Calculated properties

Compound & Symmetry & System & Method & Remark & Result \\
\hline
yttrium aluminum nitride (YAl$_{2}$N$_{3}$) & #36 & (110) face, thickness t = 15.0 Å & LAK & doubtful: it includes the strain energy of another functional's geometry & γ$_{surf}$ 1.72 J m⁻² \\
CdZn5S3O3 & P3m1 & - & SevenNet-0 (machine-learned potential) & - & B$_{0}$ 75 GPa \\
ordered BiSbSe$_{0.5}$Te$_{2.5}$ & - & neutral Se-on-Bi antisite defect (next to 1 Se and 5 Te) in a sheet, 20 atoms/cell & GGA-PBEsol & - & calculated largest E$_{g}$ near the Fermi energy 0.261 eV; calculated occupied-unoccupied gap 0.000 eV \\
AuCu2AsS4 & P-42m & - & GGA-PBE & - & lattice parameter a 5.502 Å; cell parameter along the c axis 5.334 Å \\